Calculated properties

| formula | case | theory | shortest Te-C distance (center to ligand) [Å] | longest Te-C distance (center to ligand) [Å] | C-Te-C angle [degrees] |
|---|---|---|---|---|---|
| gaseous TeMePh⁺ | doublet, cation of: methyl(phenyl)tellurium | ωB97X-D3(BJ) | 2.032 | 2.097 | 100 |